Formula, Functional, Remark, Result
cubic CdSe(110) on a rhombohedral RbTbS2(10-14) substrate, r2SCAN+rVV10, -, work per unit area to separate the interface into two free surfaces 0.52 J m⁻²; shortest film–substrate distance 2.58 angstrom; interface dipole 1.09 eV
film of hexagonal Nb2AlC(0001) on cubic C(111), r2SCAN+rVV10 with HSE06 band edges, this method failed a lab check: a barrier's change between two metals on one substrate, electron barrier height 4.45 eV; hole barrier height 0.86 eV